Simulation summary

formula, symmetry, system, theory, remark, result
beta-NaFeO2-type magnesium silicon nitride, -, "+2.25% biaxial strain parallel to (100), zero out-of-plane strain", MS-PBEl, -, E_strain 13.09 meV per atom; mean in-plane stress σ∥ (positive = tensile) 8.843 GPa
AgSn2, Fm-3m, +1.6% biaxial strain in the (111) plane, MS-B86bl, doubtful, E_strain 1.539 meV per atom
K2NiF4-type MnO₄Sr₂, -, +2.4% biaxial strain parallel to (100), SevenNet-l3i5 (machine-learned potential), not the ground state, E_strain 8.828 meV per atom; mean in-plane stress σ∥ (positive = tensile) 4.245 GPa
K2NiF4-type Ca2SiO4, I4/mmm, "+3% biaxial strain in the (100) plane, other dimensions held", GGA-PBEsol, -, E_strain 21.36 meV per atom; mean in-plane stress σ∥ (positive = tensile) 10.05 GPa
monoclinic HfMgN₄TiZn, P2/m, +2.4% biaxial strain parallel to (001), MACE-MPA-0+D3(BJ) (machine-learned potential), -, E_strain 15.98 meV per atom; mean in-plane stress σ∥ (positive = tensile) 9.819 GPa
tetragonal CsAgMgTe₂ (cesium silver magnesium telluride), I-4m2, under uniaxial strain of +3% in the [100] direction, PBEsol+D3(BJ)-ATM, -, E_strain 4.054 meV per atom; uniaxial stress σ (positive in tension) 1.441 GPa
rhombohedral Ag₂TlBiCl₆ (silver thallium bismuth chloride), R3, +1% biaxial strain parallel to (0001), r²SCAN+SOC, -, E_strain 0.452 meV per atom; mean in-plane stress σ∥ (positive = tensile) 0.261 GPa
rhombohedral In₃Al₂As₅ (indium aluminum arsenide), R3m, under uniaxial strain of +3% in the [0001] direction, GGA-PBEsol, -, E_strain 7.322 meV per atom; uniaxial stress σ (positive in tension) 3.001 GPa
trigonal Cd₅Hg₃S₈ (cadmium mercury sulfide), P3m1, "-3% biaxial strain parallel to (0001), zero out-of-plane strain", GGA-PBEsol, -, E_strain 20.36 meV per atom; mean in-plane stress σ∥ (positive = tensile) -4.611 GPa
Ba2V3O9, P21, +1.5% uniaxial strain along [001], PET-OMat-S (machine-learned potential), -, E_strain 1.117 meV per atom; uniaxial stress σ (positive in tension) 1.468 GPa
rock salt calcium oxide, Fm-3m, -1% biaxial strain parallel to (110), GGA-PBEsol, -, E_strain 2.375 meV per atom; mean in-plane stress σ∥ (positive = tensile) -2.557 GPa
cubic intermetallic NbRu₂Al, Fm-3m, "+1.5% strain along [111], no Poisson relaxation", SevenNet-0 (machine-learned potential), -, E_strain 2.035 meV per atom; uniaxial stress σ (positive in tension) 3.073 GPa
Co2RuSi2, I4/mmm, +2% biaxial strain in the (001) plane, PET-OMat-S (machine-learned potential), -, E_strain 6.744 meV per atom; mean in-plane stress σ∥ (positive = tensile) 4.301 GPa
cubic beryllium oxide, F-43m, +2% biaxial strain parallel to (110), GGA-PBEsol, -, E_strain 7.882 meV per atom; mean in-plane stress σ∥ (positive = tensile) 9.828 GPa
Ga3AlP2Sb2, P3m1, "+2% uniaxial strain along [11-20], other dimensions held", HSE06 hybrid DFT, -, E_strain 3.511 meV per atom; uniaxial stress σ (positive in tension) 2.263 GPa
cubic intermetallic PtAg₃, Pm-3m, under uniaxial strain of +2% in the [001] direction, MACE-MPA-0 (machine-learned potential), -, E_strain 1.420 meV per atom; uniaxial stress σ (positive in tension) 1.355 GPa